First-principles data

[DFT-r2SCAN] C54 TiSi2 with Mg substituted on Ti sites at the (113) twin boundary, lowest-energy site, 1 solute per 0.72 nm², a < b < c setting: shortest Mg–Si interatomic distance involving the solute = 2.60 Å, shortest Mg–Ti interatomic distance involving the solute = 3.15 Å, net atomic charge of the Mg solute (Bader) = 1.59 e, Voronoi volume of the Mg solute = 17.3 Å³